According to r²SCAN, the (011) surface plane of GeSeS (space group I2_12_12_1) has a surface energy of 0.45 J/m².
According to r2SCAN+rVV10, the (101) surface plane of CaTiN2 (space group P4/nmm) has a surface energy of 1.45 J/m².
According to r²SCAN, the (10-11) surface plane of Fe4Zn (space group R-3m) has a surface energy of 2.24 J/m².
According to r2SCAN+rVV10, the (01-12) surface of TiW7 (space group R-3m) has a surface energy of 4.09 J/m².
According to r²SCAN, the (10-13) surface of Ta3N (space group P6322) has a surface energy of 2.92 J/m².
At the r²SCAN level, the (11-23) surface plane of KCuTe (space group P6_3/mmc) shows a surface energy of 0.37 J/m².
According to r²SCAN, the (201) surface of HfTi3N (space group Pm) has a surface energy of 2.08 J/m².
At the r²SCAN level, the (001) surface plane of ThCr2Si2-type YIr2Si2 shows a surface energy of 1.69 J/m².
According to r²SCAN, the (101) surface plane of MgAg5Al2 (space group Fmm2) has a surface energy of 0.95 J/m².
According to r²SCAN, the (20-1) surface plane of Ga2AlTe3 (space group C2/m) has a surface energy of 0.03 J/m².
According to r²SCAN, the (110) surface plane of Rb4TeO5 (space group I4) has a surface energy of 0.30 J/m².
At the r2SCAN+rVV10 level, the (101) surface plane of RaAg2GeS4 (space group I-42m) shows a surface energy of 0.61 J/m².